Relaxed structures from a DFT study of Ga on Sb's site next to Te on Sb's site in GaSb (F-43m)

They can include metastable forms, forms that only their symmetry keeps from distorting, and reference structures, such as a clean host or a free molecule. Many lattices were held, and may come from another functional. Learned potentials proposed many of the starting structures, and made any amorphous part.

A supercell with the defect (109 Ga, 106 Sb and 1 Te atoms, charge -1), relaxed in r2SCAN:
216
Lattice="0.0002 0 -18.3959 18.3976 0 -0.0002 0 -18.3979 0" pbc="T T T"
Ga 6.093 -18.377 -18.387
Ga 3.067 -15.358 -18.389
Ga 6.132 -12.273 -18.392
Ga 9.203 -9.203 -18.391
Ga 6.176 -6.176 -18.367
Ga 12.272 -6.132 -18.392
Ga 18.377 -6.093 -18.387
Ga 15.358 -3.066 -18.389
Sb 1.503 -16.882 -16.885
Sb 7.662 -16.865 -16.866
Sb 13.805 -16.865 -16.864
Sb 4.594 -13.803 -16.867
Sb 10.733 -13.799 -16.863
Sb 16.865 -13.805 -16.866
Sb 1.529 -10.733 -16.865
Sb 7.664 -10.732 -16.864
Sb 13.799 -10.733 -16.864
Sb 4.577 -7.66 -16.861
Sb 10.732 -7.664 -16.863
Sb 16.865 -7.661 -16.865
Sb 1.551 -4.58 -16.879
Sb 7.66 -4.577 -16.861
Sb 13.803 -4.594 -16.866
Sb 4.581 -1.551 -16.879
Sb 10.733 -1.529 -16.864
Sb 16.881 -1.502 -16.885
Ga 3.061 -18.386 -15.355
Ga 18.386 -3.061 -15.355
Ga 9.197 -18.394 -15.332
Ga 0.016 -15.339 -15.337
Ga 6.13 -15.332 -15.33
Ga 12.271 -15.336 -15.334
Ga 3.068 -12.268 -15.332
Ga 9.2 -12.267 -15.33
Ga 15.336 -12.271 -15.335
Ga 6.133 -9.194 -15.335
Ga 12.267 -9.2 -15.33
Ga 18.394 -9.197 -15.332
Ga 3.044 -6.114 -15.326
Ga 9.194 -6.133 -15.335
Ga 15.332 -6.13 -15.33
Ga 12.268 -3.067 -15.332
Ga 6.115 -3.044 -15.326
Ga 15.339 -0.015 -15.337
Sb 4.595 -16.867 -13.802
Sb 10.733 -16.863 -13.799
Sb 16.864 -16.864 -13.804
Sb 1.532 -13.795 -13.796
Sb 7.664 -13.798 -13.798
Sb 13.8 -13.8 -13.8
Sb 4.597 -10.727 -13.801
Sb 10.732 -10.732 -13.797
Sb 16.863 -10.733 -13.799
Sb 1.529 -7.667 -13.796
Sb 7.662 -7.662 -13.797
Sb 13.798 -7.664 -13.798
Sb 4.595 -4.595 -13.796
Sb 10.727 -4.597 -13.801
Sb 16.866 -4.595 -13.802
Sb 1.529 -1.529 -13.814
Sb 7.667 -1.53 -13.796
Sb 13.795 -1.531 -13.796
Ga 6.129 -18.394 -12.265
Ga 3.066 -15.332 -12.265
Ga 9.199 -15.332 -12.264
Ga 15.336 -15.336 -12.267
Ga 0.001 -12.266 -12.263
Ga 6.131 -12.264 -12.266
Ga 12.268 -12.268 -12.265
Ga 3.062 -9.198 -12.265
Ga 9.199 -9.199 -12.265
Ga 15.332 -9.199 -12.265
Ga 6.128 -6.128 -12.265
Ga 12.264 -6.131 -12.266
Ga 18.394 -6.129 -12.265
Ga 3.056 -3.056 -12.27
Ga 9.198 -3.062 -12.265
Ga 15.332 -3.066 -12.265
Ga 0.002 -0.002 -12.271
Ga 12.266 0 -12.263
Sb 1.532 -16.865 -10.731
Sb 7.665 -16.864 -10.731
Sb 13.8 -16.865 -10.731
Sb 4.599 -13.797 -10.73
Sb 10.732 -13.799 -10.731
Sb 16.864 -13.8 -10.731
Sb 1.532 -10.731 -10.733
Sb 7.664 -10.731 -10.732
Sb 13.799 -10.732 -10.731
Sb 4.597 -7.665 -10.733
Sb 10.732 -7.664 -10.732
Sb 16.863 -7.665 -10.732
Sb 1.53 -4.595 -10.733
Sb 7.665 -4.597 -10.734
Sb 13.797 -4.599 -10.731
Sb 4.595 -1.53 -10.733
Sb 10.731 -1.532 -10.733
Sb 16.865 -1.531 -10.731
Ga 15.334 -18.396 -9.194
Ga 6.129 -15.337 -9.194
Ga 12.268 -15.333 -9.197
Ga 18.396 -15.335 -9.194
Ga 3.062 -12.264 -9.198
Ga 9.198 -12.267 -9.197
Ga 15.333 -12.268 -9.197
Ga -0.001 -9.202 -9.199
Ga 6.129 -9.199 -9.199
Ga 12.267 -9.198 -9.197
Ga 3.064 -6.131 -9.202
Ga 9.199 -6.129 -9.199
Ga 15.337 -6.129 -9.194
Ga 0.002 -3.061 -9.19
Ga 6.132 -3.064 -9.202
Ga 12.264 -3.062 -9.199
Ga 3.062 -0.002 -9.19
Ga 9.202 0.002 -9.199
Sb 4.596 -16.866 -7.658
Sb 10.732 -16.864 -7.663
Sb 16.87 -16.87 -7.658
Sb 1.533 -13.796 -7.667
Sb 7.664 -13.8 -7.664
Sb 13.8 -13.8 -7.663
Sb 4.599 -10.732 -7.664
Sb 10.733 -10.733 -7.665
Sb 16.864 -10.733 -7.663
Sb 1.531 -7.667 -7.671
Sb 7.667 -7.667 -7.67
Sb 13.8 -7.664 -7.664
Sb 4.594 -4.593 -7.671
Sb 10.732 -4.599 -7.664
Sb 16.865 -4.596 -7.658
Sb 1.528 -1.528 -7.652
Sb 7.667 -1.531 -7.671
Sb 13.795 -1.533 -7.667
Ga 12.271 -18.395 -6.128
Ga 18.395 -18.395 -6.097
Ga 3.048 -15.34 -6.124
Ga 9.197 -15.335 -6.128
Ga 15.335 -15.335 -6.128
Ga 6.127 -12.272 -6.128
Ga 12.268 -12.268 -6.13
Ga 18.395 -12.271 -6.128
Ga 3.058 -9.202 -6.134
Ga 9.199 -9.199 -6.132
Ga 15.336 -9.197 -6.129
Ga 0.015 -6.131 -6.126
Ga 6.129 -6.129 -6.149
Ga 12.272 -6.127 -6.129
Ga 3.069 -3.069 -6.121
Ga 9.202 -3.058 -6.135
Ga 15.339 -3.048 -6.124
Ga 6.131 -0.015 -6.126
Sb 1.562 -16.883 -4.58
Sb 7.657 -16.863 -4.598
Sb 13.806 -16.871 -4.592
Sb 4.597 -13.805 -4.599
Sb 10.733 -13.801 -4.598
Sb 16.87 -13.807 -4.591
Sb 1.532 -10.734 -4.595
Sb 7.668 -10.737 -4.602
Sb 13.8 -10.733 -4.599
Sb 4.613 -7.671 -4.606
Sb 10.736 -7.668 -4.602
Sb 16.862 -7.658 -4.598
Sb 1.493 -4.555 -4.588
Sb 7.671 -4.613 -4.606
Sb 13.805 -4.597 -4.6
Sb 16.882 -1.562 -4.58
Sb 4.554 -1.493 -4.588
Sb 10.733 -1.532 -4.596
Ga 15.367 -18.396 -3.065
Ga 18.395 -15.368 -3.066
Ga 12.27 -15.337 -3.067
Ga 3.059 -12.281 -3.063
Ga 9.202 -12.268 -3.063
Ga 15.337 -12.27 -3.067
Ga 0.002 -9.19 -3.068
Ga 6.129 -9.216 -3.067
Ga 12.268 -9.202 -3.064
Ga 3.008 -6.161 -3.135
Ga 9.216 -6.129 -3.066
Ga 12.28 -3.058 -3.063
Ga 6.161 -3.008 -3.135
Ga 9.19 -0.002 -3.068
Ga 6.125 -15.336 -3.05
Ga 15.336 -6.125 -3.049
Ga 0.107 -2.942 -2.935
Ga 2.942 -0.107 -2.935
Sb 4.576 -16.875 -1.562
Sb 7.676 -7.676 -1.552
Sb 16.875 -4.576 -1.562
Ga 1.505 -1.505 -1.587
Sb 10.73 -16.869 -1.533
Sb 16.896 -16.896 -1.499
Sb 1.531 -13.817 -1.533
Sb 7.668 -13.797 -1.534
Sb 13.8 -13.8 -1.531
Sb 4.595 -10.741 -1.533
Sb 10.732 -10.732 -1.534
Sb 16.869 -10.73 -1.533
Sb 13.796 -7.668 -1.534
Sb 1.523 -7.65 -1.514
Te 4.59 -4.59 -1.526
Sb 10.741 -4.595 -1.533
Sb 7.65 -1.523 -1.514
Sb 13.816 -1.531 -1.533
Ga 2.854 -2.853 -0.084
Ga 0.137 -0.137 -0.113
Ga 9.198 -15.333 0.001
Ga 15.347 -15.347 -0.018
Ga 0.004 -12.277 -0.005
Ga 12.267 -12.268 -0.001
Ga 3.061 -9.205 -0.008
Ga 15.333 -9.198 0.001
Ga 9.204 -3.061 -0.007
Ga 12.277 -0.003 -0.005
